Computed values

HISS gives the (110) surface of K₃NbO₂S₂ [Fmm2] (17.2 Å thick film) an E_vac − E_VBM of 6.36 eV.